Simulation summary

| Formula | Symmetry | System | measured | Theory | Remark | Result |
|---|---|---|---|---|---|---|
| Sn2ZnMgO6 | R3 | neutral Sn-on-Zn antisite defect (SnZn), 40-atom supercell, referenced to the pure elements | - | WC | doubtful: it includes the strain energy of another functional's geometry | formation energy 1.59 eV |
| Sr2H3I | P-3m1 | neutral H vacancy (VH) (12-fold site), cell size N_atoms = 24 | - | r²SCAN | - | net spin magnetic moment per cell 1 Bohr magnetons; largest on-site spin moment 0.028 Bohr magnetons |
| Pb2SiGeO6 | Cm | - | - | r²SCAN | doubtful: it includes the strain energy of another functional's geometry | heat of formation -1.64 eV per atom |
| GaAlIn2Sc2N6 | Cm | - | - | mBJ | - | orientationally averaged effective hole mass (harmonic average) 0.807 mₑ |
| TlLi3Te3 | Pm-3m | - | - | r²SCAN | doubtful | mean density of states in a window of roughly ±0.4 eV centred on EF 0.329 states/eV per atom |
| MoWN2(11-20) surface | P6_3/mmc | t_film = 4.3 Å | - | PBE | - | surface energy σ 2.41 J/m^2 |
| GaAlO3 | R3m | (11-20) surface, 7.7 Å film | - | PBEsol | - | average distance from each atom to its closest neighbor 1.837 Å; film thickness t from the outermost nuclear positions 7.500 Å; min. internuclear distance 1.706 Å |
| Ir2SbAsS2 | P21 | Si substituting for Sb, 1 in 4 | - | PBEsol | - | a-axis lattice constant 5.870 Å; unit-cell edge length b 5.872 Å; unit-cell edge length c 5.869 Å; average of the 4 shortest interatomic distances from the doping site 2.398 Å; relative variation of the volume per atom -2.011 % |
| CuSnO2 | P4mm | sheet, 3 layers | - | r²SCAN+D3(BJ) | doubtful | mean density of states in a window of roughly ±0.2 eV centred on EF 0.303 states/eV per atom |
| orthorhombic cesium lead tribromide(010) surface | Pnma | t_film = 9.1 Å | - | HSE06 | - | electron affinity (EA) 2.37 eV |
| In2SeS | R3m | two-dimensional (2D) nanosheet, 2 ML | - | PET-OMAD-S+D3(BJ) (machine-learned potential) | - | cleavage energy Ecl 0.54 J/m^2 |
| Ti2CSn MAX phase | - | Ta substituting for Ti (TaTi), x_Ta = 6.25% | - | r²SCAN | - | mean density of states in a window of roughly ±0.4 eV centred on EF 0.476 states/eV per atom |
| monoclinic indium digermanate(110) surface | - | t_film = 15.7 Å | - | r²SCAN | - | electron affinity (EA) 5.34 eV |
| ZrHf2Lu | P-6m2 | - | - | PBEsol | - | mean density of states in a window of roughly ±0.2 eV centred on EF 0.873 states/eV per atom; mean Fermi velocity ⟨vF⟩ 2.775 10⁵ m/s; isotropic shear modulus μ (Hill approximation) 52.48 GPa; aggregate Young's modulus Y (VRH) 132.1 GPa; C11 164.5 GPa; C12 53.69 GPa |
| MoWS2Te2 | P-6m2 | - | - | LDA | doubtful: it includes the strain energy of another functional's geometry | heat of formation -0.48 eV per atom |
| W4Mo2Ir3Ag3 | Pm | neutral Mo vacancy (next to 4 Ag, 4 Ir, 1 Mo and 3 W), 24-atom cell, from the pure elements | - | r²SCAN | - | formation energy 1.72 eV |
| CuAu-I-type Ga2SbAs | - | - | - | r²SCAN | doubtful: it includes the strain energy of another functional's geometry | mixing enthalpy with respect to F-43m GaAs and F-43m GaSb 33.95 meV per atom |
| Zn2SeTe | P3m1 | - | - | PET-MAD-S 1.6+D3(BJ) (machine-learned potential) | - | C44 21.79 GPa |
| AlSb | F-43m | (110) surface, 17.4 Å film | ionisation energy = 5.15 eV (single crystal, (110) face, photoelectric threshold) | PBE | - | valence band maximum below the vacuum level 4.65 eV |
| WTaS4 | - | two-dimensional (2D) nanosheet | - | PBEsol | - | a-axis lattice constant 3.233 Å; unit-cell edge length b 5.610 Å; average distance from each atom to its closest neighbor 2.415 Å; vertical distance between the top and bottom atoms 3.123 Å; average bond length from W to its 6 closest atoms 2.412 Å |
| MoW2N3 | P-6m2 | neutral W vacancy (VW), (0001)-oriented, in-plane biaxial strain of +2%, supercell size 24 atoms | - | PBEsol | - | mean radial displacement of the defect's first coordination shell (positive outward) 0.058 Å; maximum host-atom displacement 0.115 Å |
| NiSi (nickel monosilicide) | Pmmn | (100) face, t_film = 7.4 Å | - | PBEsol | - | surface energy σ 1.83 J/m^2 |
| monoclinic potassium hexachlorostannate(IV) | - | Na substituting for K (NaK), substitution level 1/8 | - | vdW-DF-C09 | doubtful: it includes the strain energy of another functional's geometry | substitution energy E_sub 0.90 eV |
| CdMg3 | - | thin (0001)-oriented layer, approximately 10 Å thick, with Pb on the outermost Cd sites | - | PBE | doubtful | mean density of states in a window of roughly ±0.2 eV centred on EF 0.413 states/eV per atom |